First-principles data

formula  space group  system  method  remark  result
rhombohedral Sb  -  (11-20) in-plane biaxial strain of +1%  DFT-LDA  doubtful: the k-mesh, or the interpolation on it, may be too coarse  density of states within about 0.2 eV of the Fermi level 0.076 states/eV per atom
Nb2As  I4/mmm  -  DFT (PBEsol)  without LO-TO splitting  highest zone-center phonon 299 cm⁻¹
ZnGe  Cmc21  -  HSE06 hybrid DFT  doubtful  density of states within about 0.2 eV of the Fermi level 0.263 states/eV per atom
monoclinic AsPTe3  P2/m  -  HSE06+D3(BJ)  -  formation energy 0.10 eV per atom
orthorhombic Cu3TaS2Te2  Cmm2  -  r2SCAN meta-GGA  without LO-TO splitting  highest zone-center phonon 409 cm⁻¹
cubic ScTiMn4  F-43m  -  r2SCAN+rVV10  doubtful  density of states within about 0.2 eV of the Fermi level 1.036 states/eV per atom; spin polarisation near the Fermi level -54.52 %; largest spin moment on one atom 3.476 μB
RbIn2IBr2  I4/mmm  -  HSE06 hybrid DFT  -  volume 42.4 Å³ per atom
monoclinic BaAg2SiSTe3  Cm  -  HSE06 hybrid DFT  -  calculated smallest direct gap 1.581 eV
tetragonal Li3UO4  I4/mmm  [100] axis strained uniaxially by +2%  OFR2  -  volume 10.4 Å³ per atom
monoclinic La2In2TeSe3  Pm  -  r2SCAN meta-GGA  -  formation energy -1.52 eV per atom
Zr2AuZn  P4/mmm  -  mBEEF  -  volume 18.8 Å³ per atom
tetragonal HfZrMoRh  P4mm  -  DFT (PBEsol)  -  volume 17.4 Å³ per atom
SrCaAu2Zn2  P-3m1  -  DFT (PBEsol)  -  volume 22.6 Å³ per atom
CdZn2STe2  I-4m2  -  r2SCAN meta-GGA  -  volume 27.3 Å³ per atom
NiCoGe2Si2  R3m  -  r2SCAN meta-GGA  -  resistivity times mean free path, ρλ (along c) 16.58 10⁻¹⁶ Ω m²
triclinic MgHgIn2F10  P-1  -  DFT (PBEsol)  -  formation energy -2.43 eV per atom